Calculated properties

When MgMnCu4Zn2 (space group P4/mmm) is calculated with PBEsol, the reflectivity R(λ = 589 nm) is 70.50 %, the index of refraction at 589 nm is 1.545, the k (589 nm) is 3.804, the index of refraction at 193 nm is 0.927 and the k (193 nm) is 1.893.
We ran r²SCAN on Na$_3$Mn$_2$BiO$_6$ (space group C2/m) (at a pressure of 10 GPa) and found that its V/N is 11.1 A^3/atom.
When SiGe$_4$ (space group R-3m) is calculated with Tersoff (force field), the V/N is 22.1 A^3/atom.
We ran LDA on Cs2MoF6 (space group P-3m1) and found that its magnetic moment is 0.22 Bohr magnetons per atom.